DFT results

Calculations on a 2D sheet of SnSeTe (biaxially strained in plane by +2.4%) with DFT (PBEsol) yield a lowest optical phonon at the zone centre (negative if imaginary) of 79.51 cm⁻¹.
Calculations on YSc2N3 (space group Immm) (+1% uniaxial strain along [100]) with SevenNet-l3i5 (machine-learned potential) yield a lowest optical phonon at the zone centre (negative if imaginary) of 177.2 cm⁻¹.
With DFT (PBEsol), we obtain for In4NPAs2 (space group Cm) a lowest optical phonon at the zone centre (negative if imaginary) of 30.86 cm⁻¹.
With DFT (PBE), we obtain for antiperovskite Cr3GaN (space group Pm-3m) a lowest optical phonon at the zone centre (negative if imaginary) of 94.64 cm⁻¹.
With DFT (LDA), we obtain for FeSi-type ruthenium monosilicide a lowest optical phonon at the zone centre (negative if imaginary) of 164.2 cm⁻¹.
With DFT (PBE), we obtain for tungstic oxide (space group Cmcm) (-2% [100] uniaxial strain) a lowest optical phonon at the zone centre (negative if imaginary) of -69.91 cm⁻¹.
With DFT (PBE), we obtain for Tl2AgTiF6 (space group Fm-3m) a lowest optical phonon at the zone centre (negative if imaginary) of -54.77 cm⁻¹.
Calculations on Na2CuSi2O6 (space group P21/c) with SevenNet-0 (machine-learned potential) yield a lowest optical phonon at the zone centre (negative if imaginary) of 67.16 cm⁻¹.
Calculations on Co2ZrSi2 (space group I4/mmm) (-0.75% [110] uniaxial strain) with DFT (PBEsol) yield a lowest optical phonon at the zone centre (negative if imaginary) of 173.6 cm⁻¹.
With DFT (r2SCAN), we obtain for TiZrCN (space group P4/mmm) (-1.5% [100] uniaxial strain) a lowest optical phonon at the zone centre (negative if imaginary) of 235.1 cm⁻¹.
With DFT (r2SCAN), we obtain for MoSn2 (space group P6222) a lowest optical phonon at the zone centre (negative if imaginary) of 86.89 cm⁻¹.
Calculations on ordered PtNiSi0.5Ge1.5 (space group Pm) with MACE-MPA-0 (machine-learned potential) yield a lowest optical phonon at the zone centre (negative if imaginary) of 73.45 cm⁻¹.
Calculations on ordered W0.5Mo0.5S2 (space group P-6m2) (+2% isotropic strain within the (0001) plane) with r²SCAN+rVV10 yield a lowest optical phonon at the zone centre (negative if imaginary) of 28.62 cm⁻¹.
With MACE-MPA-0+D3(BJ) (machine-learned potential), we obtain for Cs3TaNb2O9 (space group P4mm) a lowest optical phonon at the zone centre (negative if imaginary) of 34.26 cm⁻¹.
Calculations on ordered Sn0.1Ge0.8Si0.1 (space group Cm) with DFT (PBEsol) yield a lowest optical phonon at the zone centre (negative if imaginary) of 49.57 cm⁻¹.
With DFT (LDA), we obtain for SnGe (space group P63mc) (+1.2% biaxial strain in the (11-20) plane) a lowest optical phonon at the zone centre (negative if imaginary) of 36.71 cm⁻¹.
With MACE-MPA-0 (machine-learned potential), we obtain for PtNiSi (space group F-43m) (pressure: 5 GPa) a lowest optical phonon at the zone centre (negative if imaginary) of 155.1 cm⁻¹.
With PET-OMAD-S (machine-learned potential), we obtain for ScAgSTe (space group Pmm2) a lowest optical phonon at the zone centre (negative if imaginary) of 66.54 cm⁻¹.
Calculations on orthorhombic barium titanium oxide with DFT (PBEsol) yield a lowest optical phonon at the zone centre (negative if imaginary) of -73.84 cm⁻¹, a mean electronic relative permittivity of 6.136 and a long-wavelength refractive index (mean over directions) of 2.477. Experimentally, it has a refractive index of 2.395 (orthorhombic, at 589 nm, least principal value). Experimentally, BaTiO3 (P4mm) has an electronic permittivity of 5.8 (square of refractive index).
Calculations on InAl5P6 (space group Cm) with PET-OMAD-S (machine-learned potential) yield a lowest optical phonon at the zone centre (negative if imaginary) of 56.27 cm⁻¹.
With DFT (PBE), we obtain for ordered Al0.75In0.25 (space group Pm-3m) (-0.75% isotropic strain within the (111) plane) a lowest optical phonon at the zone centre (negative if imaginary) of 78.67 cm⁻¹.
With DFT (PBEsol), we obtain for SrMgGe (space group F-43m) a lowest optical phonon at the zone centre (negative if imaginary) of 169.5 cm⁻¹ and a birefringence (extraordinary less ordinary index) of 0.000.
Calculations on NbTa2O6 (space group P-3m1) (+1.2% isotropic strain within the (0001) plane) with DFT (PBE) yield a lowest optical phonon at the zone centre (negative if imaginary) of -166.7 cm⁻¹.
With SevenNet-l3i5 (machine-learned potential), we obtain for V4TiCN4 (space group P3m1) a lowest optical phonon at the zone centre (negative if imaginary) of 108.3 cm⁻¹.